At the PBEsol level, YScTa2O8 (space group P2) (remark: doubtful) shows a hole effective mass (harmonic mean over directions) of 2.743 m_0.